| Formula | Symmetry | System | Functional | Result |
|---|---|---|---|---|
| In3 Ru2 Sc3 | P31m | neutral v_Sc, 24 atoms per supercell | HSE06 hybrid DFT | density of states within about 0.4 eV of the Fermi level 0.528 states/eV per atom |
| Al1 Ca2 Ge3 Zn4 | P-4m2 | Ag_Zn (site 3 of 3), 1-in-16 replacement | HSE06 hybrid DFT | density of states within about 0.4 eV of the Fermi level 0.159 states/eV per atom |
| 1T-NbSe2 | P-3m1 | V substituting for Nb, 1 in 9 | rVV10 | density of states within about 0.4 eV of the Fermi level 0.535 states/eV per atom; spin polarisation near the Fermi level -0.09 %; largest spin moment on one atom 1.457 μB |
| Ag5 Ba6 Pd1 | C2/m | - | DFT (PBEsol) | density of states within about 0.4 eV of the Fermi level 0.769 states/eV per atom |
| hexagonal Ni3In | - | Ag_Ni, 8.33% Ag-doped | DFT-LDA | density of states within about 0.4 eV of the Fermi level 1.253 states/eV per atom; largest spin moment on one atom 0.001 μB |
| Ge1 Ni1 Zr4 | I422 | - | DFT-LDA | density of states within about 0.4 eV of the Fermi level 1.135 states/eV per atom |
| Hf1 Ni2 Si2 | I4/mmm | - | rev-vdW-DF2 | density of states within about 0.4 eV of the Fermi level 0.535 states/eV per atom |
| F6 Mo1 Sr1 | R-3 | Bi_Mo, 1-in-4 replacement | HSE06 hybrid DFT | density of states within about 0.4 eV of the Fermi level 0.134 states/eV per atom; spin polarisation near the Fermi level 99.99 %; net spin moment of the cell 5 μB; largest spin moment on one atom 1.054 μB |